Calculated properties

1. Ba2BiSbO4Cl2 (Amm2): PBEsol longitudinal sound velocity v_l (polycrystalline) 3.568 km s⁻¹, v_t (polycrystal) 1.948 km s⁻¹, Θ_D (elastic) 235.1 K
2. cubic Sn₃PbS₄ (Pm3̄m): PBEsol longitudinal sound velocity v_l (polycrystalline) 4.209 km s⁻¹, v_t (polycrystal) 2.329 km s⁻¹, Θ_D (elastic) 267.3 K
3. diamond-cubic Ge: GFN1-xTB (tight binding) longitudinal sound velocity v_l (polycrystalline) 4.801 km s⁻¹, v_t (polycrystal) 2.592 km s⁻¹, Θ_D (elastic) 297.1 K [experiment: longitudinal speed of sound 5400 m/s (low frequency), transverse speed of sound 3.2 km/s (cubic), Debye temperature 362 K (below 4 K)]
4. zinc blende AlSb: PET-OMAD-S (machine-learned potential) longitudinal sound velocity v_l (polycrystalline) 4.521 km s⁻¹, v_t (polycrystal) 2.632 km s⁻¹, Θ_D (elastic) 282.5 K [experiment: longitudinal speed of sound 4.85 km/s (298 K), transverse speed of sound 2.84 km/s, Debye temperature 292 K (zincblende, 300 K)]
5. zinc-blende AlP (F-43m): PBE longitudinal sound velocity v_l (polycrystalline) 7.948 km s⁻¹, v_t (polycrystal) 4.522 km s⁻¹, Θ_D (elastic) 543.6 K [experiment: Debye temperature 687 K (300 K)]
6. cubic CrReO₄ (P4̄3m): PET-OMat-S (machine-learned potential) longitudinal sound velocity v_l (polycrystalline) 3.129 km s⁻¹, v_t (polycrystal) 1.825 km s⁻¹, Θ_D (elastic) 246.1 K
7. cubic Ta₂MoCo (Fm3̄m): EAM (force field) longitudinal sound velocity v_l (polycrystalline) 4.207 km s⁻¹, v_t (polycrystal) 1.923 km s⁻¹, Θ_D (elastic) 257.1 K
8. tetragonal In₂AlGaSb₄ (I4̄): PBE+D3(BJ) longitudinal sound velocity v_l (polycrystalline) 3.915 km s⁻¹, v_t (polycrystal) 2.191 km s⁻¹, Θ_D (elastic) 228.7 K
9. monoclinic In₄GaSb₃As₂ (Cm): SevenNet-0 (machine-learned potential) longitudinal sound velocity v_l (polycrystalline) 3.291 km s⁻¹, v_t (polycrystal) 1.602 km s⁻¹, Θ_D (elastic) 168.2 K
10. tetragonal FeCo₂Zn (P4/mmm): PBE longitudinal sound velocity v_l (polycrystalline) 5.506 km s⁻¹, v_t (polycrystal) 2.894 km s⁻¹, Θ_D (elastic) 424.8 K
11. tetragonal Zr₃TiLi₄ (I4mm): PW91 longitudinal sound velocity v_l (polycrystalline) 3.929 km s⁻¹, v_t (polycrystal) 2.184 km s⁻¹, Θ_D (elastic) 263.2 K
12. cubic LiBeIrCu (F4̄3m): SevenNet-l3i5 (machine-learned potential) longitudinal sound velocity v_l (polycrystalline) 5.130 km s⁻¹, v_t (polycrystal) 2.364 km s⁻¹, Θ_D (elastic) 356.5 K